Calculated properties

[r2SCAN+rVV10] Nb2Sn3Te10 [#164]: mass per unit volume = 6.596 g/cc, mean distance to the closest neighbouring atom = 2.892 Å, cell length a = 3.960 Å, average nearest-neighbor distance at the 6-coordinate Nb site = 2.854 Å
[GAM] Sc5SbS4Te5 [P3m1] (remark: doubtful: it includes the strain energy of another functional's geometry): E_f = -0.8 eV atom⁻¹